Calculated properties

## unsupported 6-cation-layer (010) slab cleaved from ferroelectric o-Hf$_{0.5}$Zr$_{0.5}$O$_2$ (Pca21), polarization along c, alternating Hf and Zr planes, 2 O per 27 Å² cell on each surface replaced by 2 F each
HSE06 on r2SCAN+rVV10 geometries results
remark: not checked against measurements
energy of the parent bulk crystal relative to the bulk monoclinic (P21/c) phase: 66.5 meV per cation

## methylated a-SiO$_2$ representing SiOCH, with surface densities of 2.8 nm⁻² for Si-CH$_3$ and 1.4 nm⁻² for OH, MoCl5 adsorbed on a full inhibitor layer of acetic acid (bound by AcOH + OH* → C2H3O2* + H2O; 0.7 per nm²), supercell area of 1.45 nm²
r2SCAN+rVV10 results
remark: not checked against measurements; one patch of a glass that a learned potential made; the slab may have a lower form
E$_{ads}$ of the molecule (negative = bound): -0.50 eV

## otherwise clean Si(001)-2×1, reaction CH3* + H* → CH4(g) (recombinative desorption) at neighbouring atoms of two dimers in one row (Si-CH3 and Ge-H), 2.36 nm² cell
transition-state theory on RPBE//r2SCAN+rVV10 results
remark: r2SCAN+rVV10 missed its lab check on barriers
log10[k(400 °C)/s⁻¹]: -3.3
log10[k(600 °C)/s⁻¹]: 0.4
log10[k(800 °C)/s⁻¹]: 2.8
log10[k(1000 °C)/s⁻¹]: 4.4

## the second transition state in the aqueous cleavage of the Si-C bond of Si(OH)3-CH2NH2 (a cluster model of a low-k film, as made or after a plasma) by water, 3 further explicit waters, in pure water, associative path; at this point: Si-C breaks and H transfer
B3LYP-D4/C-PCM results
Si–C_LG distance (LG: leaving group): 2.742 angstrom
imaginary frequency (absolute value): 294 cm^-1